* intermetallic YAg$_8$Al$_4$ (space group #139), (321) facet: r2SCAN surface energy 1.23 J/m²
* yttrium bismuth indium sulfide (Y$_5$Bi$_2$InS$_{12}$) (space group #15), (10$\bar{1}$) facet: r2SCAN surface energy 0.56 J/m²
* ZnScAsS (space group #160), (11$\bar{2}$0) facet: r2SCAN+rVV10 surface energy 0.91 J/m²
* La$_6$C$_2$As$_5$H$_6$ (space group #166), (0001) facet: r2SCAN+D4 surface energy 0.10 J/m²
* Cs2RuRh3Sb4 (space group C222), (010) surface: r2SCAN+rVV10 surface energy 0.43 J/m²
* CdAg$_2$Si$_2$P$_4$ (space group #82), (121) facet: r2SCAN+rVV10 (remark: perhaps lowered by a distortion) surface energy 0.75 J/m²
* scandium copper antimonide (ScCuSb) (space group #156), (10$\bar{1}$3) facet: r2SCAN surface energy 0.96 J/m²
* tungsten silicide (WSi$_2$) (space group #66), (001) facet: r2SCAN surface energy 2.26 J/m²
* Bi$_4$CuNiMg$_2$Dy$_2$ (space group #160), (0001) facet, non-spin-polarized: r2SCAN+rVV10 surface energy 1.13 J/m²
* Cu$_3$BSe$_3$ (space group #62), (111) facet: r2SCAN+rVV10 surface energy 0.49 J/m²
* intermetallic Zr$_4$W$_3$Re$_5$ (space group #166), (02$\bar{2}$1) facet: r2SCAN surface energy 3.11 J/m²
* MgIn2S4 (space group I-42m), (101) surface: r2SCAN surface energy 0.59 J/m²
* Zr7C2N6 (space group P4332), (100) surface: PBEsol surface energy 1.43 J/m²
* BaSiO$_3$ (space group #62), (010) facet: r2SCAN surface energy 0.78 J/m²
* LaNiSi (space group P213), (201) surface, no spin: r2SCAN surface energy 1.20 J/m²
* SrLaPrCo2ThO8 (space group P4mm), (101) surface: r2SCAN surface energy 0.99 J/m²
* zirconium palladium silicide (Zr$_6$Pd$_{16}$Si$_7$) (space group #225), (110) facet: r2SCAN surface energy 1.70 J/m²
* WTi$_3$C$_3$N (space group #221), (100) facet: r2SCAN surface energy 1.53 J/m²
* Ti4GeSi7 (space group I212121), (010) surface: r2SCAN surface energy 1.94 J/m²
* Ni$_{16}$Ta$_6$Ge$_3$Si$_4$ (space group #139), (213) facet, non-spin-polarized: r2SCAN surface energy 2.46 J/m²
* intermetallic MnFe$_3$Al$_4$ (space group #123), (001) facet: r2SCAN surface energy 2.32 J/m²
* GaTeI (space group P21/c), (101) surface: r2SCAN+D4 surface energy 0.20 J/m²
* strontium molybdenum oxide (Sr$_3$MoO$_6$) (space group #148), (12$\bar{3}$2) facet: r2SCAN surface energy 0.88 J/m²
* intermetallic Ca$_2$NiAu (space group #51), (001) facet, non-spin-polarized: r2SCAN surface energy 0.55 J/m²
* BSF (space group #158), (01$\bar{1}$1) facet: r2SCAN+rVV10 (remark: may be polar) surface energy 0.85 J/m²
* AlMgTe$_2$I (space group #122), (102) facet: r2SCAN+rVV10 (remark: perhaps lowered by a distortion) surface energy 0.49 J/m²
* intermetallic V$_5$NiRh$_2$ (space group #115), (211) facet: r2SCAN surface energy 2.64 J/m²
* thorium zirconium oxide (ThZrO$_4$) (space group #13), (010) facet: r2SCAN surface energy 1.14 J/m²
* ordered KIn$_{0.5}$Ga$_{0.5}$Se$_{0.5}$S$_{1.5}$ (space group #15), (001) facet: r2SCAN surface energy 0.26 J/m²
* lithium tantalum oxide (Li$_2$TaO$_3$) (space group #71), (103) facet: r2SCAN surface energy 1.12 J/m²
* intermetallic Sr$_2$CaNiCu$_2$ (space group #63), (041) facet, non-spin-polarized: r2SCAN surface energy 0.50 J/m²
* LiSiB (space group #216), (311) facet: r2SCAN (remark: may be polar) surface energy 2.02 J/m²